Sn2Ge2O7 (space group C2) | r2SCAN | shear modulus G: 55 GPa | elastic modulus (E): 138 GPa
Sr8PbY3Cu8Nb4O32 (space group Immm) | r2SCAN | shear modulus G: 75 GPa | elastic modulus (E): 190 GPa